Computed values

crystal & symmetry & theory & E$_{form}$ [eV atom⁻¹] \\
\hline
Cd5S3Te2 & Imm2 & r²SCAN & -0.68 \\